crystal	space group	system	method	remark	result	expt.
TaTiSi4	F222	-	PET-OMat-S (machine-learned potential)	-	enthalpy of formation -0.5 eV atom⁻¹	-
cubic zinc telluride	-	(110) slab, slab thickness = 8.6 Å	PBE0@PBE	-	theoretical band gap 3.5 eV	bulk ZnTe (cubic, F-43m): band gap = 2.2 eV (298 K)
D022 zirconium trialuminide	I4/mmm, no. 139	(100) slab, slab thickness = 5.9 Å	LDA	-	DOS near E_F (about ±0.2 eV) 0.658 states/eV per atom	-
W2MoN3	P1	-	PBE	-	V/N 10 Å^3/atom	-
CdCl2-type NiI2	R-3m	sheet, 2 layers	MACE-MPA-0+D3(BJ) (machine-learned potential)	not the ground state	energy of cleavage 0.3 J/m²	-
Ni3Fe	Pmmn, no. 59	(100) slab, slab thickness = 6.1 Å	SevenNet-0 (machine-learned potential)	-	γ_surf 1.7 J/m²	-
Ge4STe3	Pm, no. 6	-	rVV10	-	bulk modulus B 34 GPa	-
RuNbO4	Cmmm, no. 65	(100) slab, slab thickness = 13.0 Å	PBEsol	-	DOS near E_F (about ±0.2 eV) 0.709 states/eV per atom	-